First-principles data

O vacancy with added H near the amorphous SiO2/amorphous InGaZnO4 interface (model 2), in the amorphous SiO2, 1.8 Å away from interface 2 / r2SCAN (remark: one site in one model; the passivant doesn't stay bonded at the defect; its depth differs with its charge; not checked against measurements) / binding energy (positive if bound) relative to interstitial H 5.0 Å into the amorphous SiO2 (Fermi level at the VBM of amorphous InGaZnO4) 0.16 eV / binding energy (positive if bound) relative to interstitial H 5.0 Å into the amorphous SiO2 (Fermi level at mid-gap of amorphous InGaZnO4) 0.16 eV